First-principles data

| formula | symmetry | system | theory | remark | result |
|---|---|---|---|---|---|
| m-HfO<sub>2</sub> | - | osmium incorporated on the hafnium sublattice (Os<sub>Hf</sub>), net spin 3 μB at charge +1 and 2 μB at charge 0 | HISS | the host also self-traps holes; such values missed their lab check | 0 K emission peak width (FWHM) for capture of a VBM hole by the 0 charge state 0.53 eV |
| β-Si<sub>3</sub>N<sub>4</sub> | - | antimony incorporated on the nitrogen sublattice (Sb<sub>N</sub>), on the N site with 3 Si neighbours at a mean 1.74 Å, net spin 1 μB at charge +3 and 0 μB at charge +2, in a metastable form at charge +2 | HISS | it has rearranged away from the named sites; such values missed their lab check | PL FWHM (0 K, electron capture, initial charge +3) 0.54 eV |
| 4H-SiC | - | titanium interstitial (Ti<sub>i</sub>), net spin 2 μB at charge +2 and 3 μB at charge +1 | r2SCAN | such values missed their lab check | PL FWHM (0 K, electron capture, initial charge +2) 0.35 eV; 0 K emission peak width (FWHM) for capture of a VBM hole by the +1 charge state 0.39 eV |
| GaN | - | vacancy–calcium defect pair (V<sub>N</sub>–Ca<sub>Ga</sub>), net spin 1 μB at charge +1 and 0 μB at charge 0 | HSE06 | such values missed their lab check | PL FWHM (0 K, electron capture, initial charge +1) 0.41 eV |
| diamond cubic Si | Fd-3m | Al on Si's site next to Au on Si's site, net spin 2 μB at charge 0 and 1 μB at charge -1 | HSE06 | the spin is unsure; such values missed their lab check | PL FWHM (0 K, electron capture, initial charge 0) 0.11 eV; 0 K emission peak width (FWHM) for capture of a VBM hole by the -1 charge state 0.10 eV |